First-principles data

crystal & space group & method & Ta 5d projected DOS at the Fermi level (states/eV per Ta atom) & Mo 4d projected DOS at the Fermi level (states/eV per Mo atom) & Ni 3d projected DOS at the Fermi level (states/eV per Ni atom) \\
\hline
Ta-Mo-Ni compound TaMoNi$_{14}$ & P4/mmm, #123 & DFT (r2SCAN) & 0.21 & 0.77 & 1.01 \\